The (110) surface plane of tetragonal Ga2Mg4N (space group I41/amd) (6.0 Å thick layer) was studied in LDA (remark: doubtful: it includes the strain energy of another functional's geometry), where its surface energy equals 1.2 J/m².
The (100) surface plane of tetragonal PtTiO4 (space group I41md) (9.7 Å thick layer) was studied in PBEsol, where its work function equals 6.8 eV.
Within HSE06, a Hg-for-Zn substitution (site 2 of 2) in β-ZnP2 (1/16 substitution) (remark: doubtful: the cell isn't fully relaxed) is found to have a substitution energy of 0.9 eV.
Within PBEsol, the (100) surface of TiNb3C2N2 (space group I4/mmm) (10.9 Å film) is found to have a work function of 3.5 eV.
Within r²SCAN+D3(BJ), the (010) surface plane of monoclinic CdSiPAs (space group Cc) (12.2 Å thick layer) (remark: doubtful: it includes the strain energy of another functional's geometry) is found to have a surface energy of 0.9 J/m².
Within HSE06, a neutral Pt vacancy (next to 4 Al and 8 Pt) in MgPt6Al (space group P4/mmm) (32-atom cell, from the pure elements) (remark: doubtful: it includes the strain energy of another functional's geometry) is found to have a formation energy of 1.7 eV.
A neutral N vacancy (site 2 of 2) in monoclinic Zr3ScY2N6 (space group C2/m) (cell size N_atoms = 36) was studied in PBEsol, where its density of states within about 0.4 eV of the Fermi level equals 0.241 states/eV per atom.
Within TM, a Bi-for-Sb substitution in trigonal IrHf6Sb2 (space group P31m) (1/6 substitution) is found to have a density of states within about 0.4 eV of the Fermi level of 0.623 states/eV per atom.
A Ru-for-Ga substitution (site 1 of 2) in triclinic GaInP2 (space group P1) (1/8 substitution) was studied in PBEsol (remark: doubtful), where its net spin moment of the cell equals 0.484 μB and its largest spin moment on one atom equals 0.174 μB.
Within BLYP, monoclinic ZrHf2O (space group C2) (remark: doubtful: it includes the strain energy of another functional's geometry) is found to have an energy of mixing from Zr3O and Hf3O in the P6322 structure of 3.584 meV/atom.
The (100) surface of MgBeSn2As4 (space group I-4) (5.8 Å film) was studied in PBEsol, where its ionization potential equals 4.8 eV.
The (001) surface of TiAl2 (space group I41/amd) (18.1 Å film) was studied in r2SCAN, where its work function equals 4.3 eV.